r2SCAN meta-GGA run on monoclinic CrLi2Cl4 (C2/c), substitutional potassium on the lithium site (6-fold site), 1 in 8 (remark: not the ground state) finished: net spin magnetic moment per cell = 16 μ_B, largest local spin magnetic moment μ_spin = 3.609 μ_B
r2SCAN meta-GGA run on monoclinic VTiSrO5 (C2/c), neutral titanium-on-vanadium antisite defect, 32-atom cell finished: mean radial shift ⟨Δr⟩ of the defect's first neighbours (negative if inward) = 0.036 Å, largest host-atom relaxation distance = 0.067 Å
r2SCAN meta-GGA run on BaCaZn (P21/m) finished: theoretical band gap = 0.00 eV
DFT (PBEsol) run on CuNiY, thin film exposing the (110) face, about 9 Å thick (on the ordered crystal's own axes), with Au for the outermost Cu finished: average distance from each atom to its closest neighbor = 2.463 Å, vertical height h between the lowest and highest atoms = 8.095 Å, substituent–host NN distance in the slab = 2.467 Å
PET-OMat-S (machine-learned potential) run on hexagonal IrCr3Hf2 (P6_3/mmc) finished: bulk modulus = 193 GPa
HSE12s run on triclinic Au2GeBi2(001) surface (P-1), 9.0 Å film finished: average DOS within approximately ±0.2 eV of the Fermi level = 0.391 states/eV per atom
r2SCAN+SOC run on monoclinic SnPd2BaSb(010) surface (P2_1/m), 4.7 Å film finished: theoretical band gap = 0.00 eV
r2SCAN meta-GGA run on monoclinic Cd2Mg2Se3Te (C2), substitutional sulfur on the selenium site (site 2 of 2), 1 in 12 finished: substitution energy E_sub = -0.18 eV
r2SCAN meta-GGA run on Bi2InPd6, thin film exposing the (10-10) face, about 13 Å thick (on the ordered crystal's own axes) finished: theoretical band gap = 0.00 eV
vdW-DF2 run on W8Ru6CoNi (Cmmm) (remark: doubtful: it includes the strain energy of another functional's geometry) finished: enthalpy of formation = 0.12 eV per atom
DFT-LDA run on Sb2SeS2, atomically thin sheet (remark: doubtful: it includes the strain energy of another functional's geometry) finished: mixing enthalpy ΔH_mix with respect to Sb2S3 and Sb2Se3 in the same 2D structure = 4.25 meV atom⁻¹
r2SCAN+D3(BJ) run on monoclinic Ga9In15Te12As2Se10 (Cm), close pair (remark: doubtful: the cells may differ in a second way, such as a distortion that only some of them made, so their differences needn't come from the stated change) finished: closest separation of the As atom pair = 2.631 Å
PBEsol+SOC run on Mg3In (P63/mmc) finished: average DOS within approximately ±0.4 eV of the Fermi level = 0.424 states/eV per atom
TASK run on trigonal Na15Rb2CsAs6 (P31m) finished: orientationally averaged effective hole mass (harmonic average) = 0.978 m₀, median optical transition energy E_med = 4.761 eV
r2SCAN meta-GGA run on orthorhombic PtSbSe(010) surface (Pmn2_1), 20.7 Å film finished: work function Φ = 4.41 eV
LAK run on rhombohedral LaY6SbO12 (R-3) (remark: doubtful: it includes the strain energy of another functional's geometry) finished: enthalpy of formation = -3.49 eV per atom